formula	symmetry	functional	5d-projected local density of states at the Fermi level per eV per hafnium atom	3d-projected local density of states at the Fermi level per eV per manganese atom	3p-projected local density of states at the Fermi level per eV per aluminum atom
tetragonal Hf2MnAl	P4/mmm	r2SCAN	0.30	0.14	0.042